DFT results

We ran PBEsol on cesium tin fluoride (CsSnF3) (space group Pnma, no. 62) (remark: doubtful: this method may have relaxed the cell to another structure than the given one) and found that its mean electron effective mass is 1.08 m_e.
We ran r2SCAN on the Ga2Rh2Y (100) surface (space group P4/nmm, no. 129) (6.3-Å-thick slab) and found that its density of states within about 0.2 eV of the Fermi level is 0.441 states/eV per atom.
We ran r2SCAN on Li substituting for Mg in Ba2MgAg2 (space group P4/mbm) (1 in 6) and found that its density of states within about 0.4 eV of the Fermi level is 0.674 states/eV per atom.
We ran HSEsol on Zr10Ti2PdIn3 (space group Pmm2) (close pair) (remark: doubtful: it includes the strain energy of another functional's geometry) and found that its interaction energy of the pair (negative for attraction) is -0.081 eV.